Computed values

BiSbS<sub>2</sub>Te (P2/m, no. 10)
functional: LDA (VWN)
remark: doubtful: it includes the strain energy of another functional's geometry
energy of mixing from Bi2S2Te and Sb2S2Te in the R-3m structure: 0.318 meV/atom